Computed values

r2SCAN gives the (001) surface of monoclinic ZrO2 (space group P21/c) (10.4 Å film) an ionization potential of 7.3 eV.

r2SCAN gives Cs2Ga2Br3Cl3(110) surface (space group Fmm2) (11.3 Å slab) an ionization potential of 5.7 eV.

LAK gives a (110)-oriented slab of ordered K0.5Na0.5H (slab thickness ca. 10 Å, Miller indices {100} in the underlying cubic lattice, Ag substitution at the outermost K positions) an ionization potential of 4.4 eV.

r²SCAN+rVV10 predicts that a free-standing 2D crystal of SnSSe (space group C2/m) (2L) has an ionization potential of 6.4 eV.

LDA gives the (11-20) surface of HgZnSe2 (space group R3m) (6.2 Å film) an ionization potential of 5.6 eV.

TPSS predicts that NaSnP(11-20) surface (space group P63mc) (7.9 Å slab) has an ionization potential of 3.7 eV.

LDA predicts that a free-standing 2D crystal of GeCr2SiSe6 (remark: doubtful) has an ionization potential of 5.8 eV.

PBEsol predicts that the (001) surface of clinopyroxene MgGeO3 (space group C2/c) (10.2 Å film) has an ionization potential of 6.3 eV.